Computed values

At the ωB97X-D3(BJ) level, the product complex of the gas-phase protolysis Mo(CH2CHCH2)Cp(CO)2 + H2O2 → Mo(OOH)Cp(CO)2 + CH3CHCH2 (calculated as a singlet) shows a d(H–C) for the bond formed by the reaction of 1.10 Å and a Mayer bond order of the H–C bond formed in the reaction of 0.96.